Simulation summary

At the r²SCAN level, Cu2TlAlSe3S in P1 shows a mean bond length at the S site for 4-fold coordination of 2.364 Å.
According to HSE06, CdZn3Se2STe in Cm has a mean bond length at the S site for 4-fold coordination of 2.456 Å and a mean bond length at the Se site for 4-fold coordination of 2.525 Å.
At the r²SCAN level, Cd1 Hg4 S3 Te2 in Cm shows a mean bond length at the S site for 4-fold coordination of 2.591 Å.
At the HSE06 level, Cd4Zn2Se3STe2 in C2 shows a mean bond length at the S site for 4-fold coordination of 2.498 Å and a mean bond length at the Se site for 4-fold coordination of 2.639 Å.
According to HSE06, Cd6Te3S2Se in Cm has a mean bond length at the S site for 4-fold coordination of 2.583 Å and a mean bond length at the Te site for 4-fold coordination of 2.829 Å.
At the r²SCAN level, BeZnS2 in Cm shows a mean bond length at the S site for 4-fold coordination of 2.224 Å.
At the r²SCAN level, Ca2 S2 Te2 Th1 in Cmmm shows a mean bond length at the S site for 4-fold coordination of 2.930 Å.
According to r²SCAN, Sc2Te2S in C2/c has a mean bond length at the S site for 4-fold coordination of 2.660 Å and a mean bond length at the Te site for 4-fold coordination of 2.917 Å.